Computed values

Q: What does r2SCAN0 give for Cs₃NaLiF₅ (Cm)?
A: The formation enthalpy is -2.95 eV per atom.